Computed values

r2SCAN+SOC gives Tl2LiMnH6 (P-3m1) (at 2 GPa) a magnetic moment of 0.20 μ_B/atom.
Experiment gives unstrained Cu2HgSnTe4 (tetragonal, I-42m) a = 6.191 Å and a density of 6.66 g/cm³ (directly measured, not X-ray). r2SCAN meta-GGA gives tetragonal Cu2HgSnTe4 (I-42m, No. 121) (uniaxial strain ε = +2.4% along [001]) an a-axis lattice constant of 6.203 Å, a lattice constant c of 12.66 Å, a calculated density of 6.521 g/cm³, an average distance from each atom to its closest neighbor of 2.648 Å, a shortest Sn–neighbor distance in the first coordination shell of 2.817 Å and a maximum distance from Sn to its first-shell neighbors of 2.817 Å.
DFT (PBEsol) gives Ba2Rh2Zn (R-3m) (+0.8% biaxial strain in the (10-10) plane) an a-axis lattice constant of 4.428 Å, a lattice constant c of 28.49 Å, a calculated density of 5.590 g/cm³, an average distance from each atom to its closest neighbor of 2.699 Å, a shortest Rh–neighbor distance in the first coordination shell of 2.580 Å and a maximum distance from Rh to its first-shell neighbors of 2.877 Å.
MVS gives trigonal HgMn3Se3Te (P3m1, No. 156) (ferromagnetically ordered) a largest on-site spin moment of 4.517 μ_B.
r2SCAN meta-GGA gives monoclinic BaSbAs2 (C2/m, No. 12) (+4.5% [010]/[100] shear strain) a N(E) within ~0.2 eV of EF of 0.051 states/eV per atom, a strain energy Es of 5.055 meV per atom and a τ of 1.185 GPa.
HSE06+D3 predicts that cubic neon (Im-3m, No. 229) (pressure: 2 GPa) (remark: doubtful: two programs disagree under rVV10) has an a-axis lattice constant of 3.117 Å, an average distance from each atom to its closest neighbor of 2.699 Å and an average Ne-site bond length (8 nearest neighbors) of 2.699 Å.
optPBE-vdW predicts that tetragonal U2Nb (I4/mmm, No. 139) has a calculated E_gap of 0.00 eV.
r2SCAN meta-GGA gives triclinic In2AlGaSe4 (P1, No. 1) ((010) plane strained biaxially by -0.8%) a directionally averaged hole effective mass (harmonic mean) of 0.302 m_0.
r2SCAN meta-GGA predicts that monoclinic SrPb2SnTe3S (Pm, No. 6) (uniaxial strain ε = -1% along [100]) has an effective mass of electrons of 0.34 m_0.
DFT (PBEsol) gives CrBiSe2 (R-3m) a N(E) within ~0.4 eV of EF of 0.354 states/eV per atom, a highest zone-center phonon frequency of the computed cell of 280.5 1/cm and a largest on-site spin moment of 2.773 μ_B.
HSE06 hybrid DFT gives tetragonal FeIr4In3 (P4/mmm, No. 123) an E_form of -0.22 eV per atom.
r2SCAN meta-GGA gives hexagonal VNiSb (P63/mmc, No. 194) a calculated E_gap of 0.00 eV.
DD-RSH-CAM predicts that monoclinic Rb2I3Br (C2/m, No. 12) (at the lattice parameters of K2I3Br) has a calculated Eg (direct) of 4.371 eV.
MACE-MPA-0 (machine-learned potential) gives trigonal Sr2In6Pb (P-3m1, No. 164) a Voigt–Reuss–Hill shear modulus of 3.60 GPa, an isotropic Young's modulus in the Voigt–Reuss–Hill (VRH) scheme of 10.38 GPa, an elastic stiffness constant C11 of 34.39 GPa, an elastic stiffness constant C12 of 29.15 GPa, an elastic stiffness constant C13 of 25.05 GPa and an elastic stiffness constant C33 of 36.15 GPa.
B1WC gives Mg2RuH6 (Fm-3m) (-1% uniaxial strain along [111]) a calculated E_gap of 4.40 eV.
r2SCAN meta-GGA gives Sc8Fe3RuPd4 (I4/mmm) (at 6 GPa) a V/N of 15.8 Å^3/atom.